First-principles data

## alpha-quartz SiO2(0001) carrying 9.7 geminal silanols per square nanometre, band of the O-H stretch of hydrogen-bonded OH bonded to Si (the lower in wavenumber of 2 such; 2 modes per cell) at the reacting site before the step O-H* + SiMe3(NMe2) → O-SiMe3* + HNMe2, cell covering 1.4 square nanometres
GGA-PBEsol results
remark: not checked against measurements; rough, from few k-points
IR intensity per cell summed over both in-plane directions: 4100 km/mol